Calculated properties

When BaAgSn (001) (P2<sub>1</sub>3) (14.5 Å film) is calculated with TASK, the work function is 2.89 eV.